Simulation summary

Task: estimate the r²SCAN+rVV10 result for the band of the Si-O stretch of OH bonded to Ru and Si (mixed with the C-C stretch of CH2 bonded to two C; 2 modes per cell) at the reacting site after the step Ru(chd)(CO)3 → Ru(chd)(CO)2* + CO (chd = 1,3-cyclohexadiene) on α-cristobalite SiO2(101) slab bearing 4.9 single silanols (≡Si-OH) per square nanometer of surface (lateral cell size 1.6 nm²) (remark: such values missed their lab check in r2SCAN+rVV10; the product may have lower forms).
Answer: intensity-weighted mean harmonic frequency 886 1/cm and harmonic frequency ω of the deuterated analog (D for H) 840 1/cm